NbFeBiNaO6 [#146]; r2SCAN+U; lowest optical vibration at Γ: 102 cm⁻¹
trirutile Ta2ZnO6; G0W0 from r2SCAN (with r2SCAN's spin-orbit coupling added); theoretical least direct gap by G0W0 with spin-orbit coupling: 4.77 eV; theoretical excess of the least direct gap over the band gap by G0W0 with spin-orbit coupling: 0.00 eV
MoZrC2 [#160], temperature: 300; Boltzmann equation in r2SCAN (remark: without scattering by electrons; metallic, and in good metals electrons carry most of the heat; the lattice part leaves out scattering by electrons, so may be too high); mean lattice thermal conductivity in r2SCAN at 300 K: 64.0 W/(m K); lattice thermal conductivity in its worst direction at 300 K by the Boltzmann equation in r2SCAN: 54.32 W/(m K); ratio of the best direction's lattice thermal conductivity to the worst's at 300 K by the Boltzmann equation in r2SCAN: 1.27
calcite-type CrBO3, temperature: 300; Boltzmann equation in r2SCAN+U (remark: without scattering by spins); mean lattice thermal conductivity at 300 K by the Boltzmann equation in r2SCAN+U: 49.46 W/(m K); lattice thermal conductivity in r2SCAN+U at 300 K in the worst direction: 46.4 W/(m K); ratio of the best direction's lattice thermal conductivity to the worst's at 300 K by the Boltzmann equation in r2SCAN+U: 1.10
Cu2LaSr2Si2S [#166]; r²SCAN; energy of formation: -1.01 eV per atom
Al2WO6 [P6/mcc]; r2SCAN0; volume: 14.0 Å³ per atom
Sr2InSbO6 [P21/c], (11-3) surface; r²SCAN; surface energy: 1.38 J/m²
Cu5Li2S5 [#5]; PBEsol; bulk modulus: 86 GPa
VNbO5 [#14]; r2SCAN+U+rVV10; bulk modulus: 37 GPa
CdB4N4 [#187]; r²SCAN; net moment: 0.00 μB per atom
AlNb3C2 [#194]; r²SCAN; shear modulus: 149 GPa; Young's modulus: 362 GPa
Ag2NaCs3Si3Te9 [#198], temperature: 300; Boltzmann equation in r2SCAN+rVV10; mean width of the phonons, as a share of their frequency, in r2SCAN with dispersion forces at 300 K: 8.4 %
HfCrAsO6(10-12) surface [#163]; r2SCAN+U; ionization potential: 6.12 eV
BiSbC3H6Te2Cl2 [Pm]; rev-vdW-DF2; energy of formation: -0.31 eV per atom
Ba3SnS [R3c]; r²SCAN; volume: 42.2 Å³ per atom
Al2AcLaO6 [#225]; HSE06; theoretical least direct gap: 5.20 eV; theoretical band gap with spin-orbit coupling: 5.04 eV; density: 7.72 g/cm³; energy above competing phases: 10 meV/atom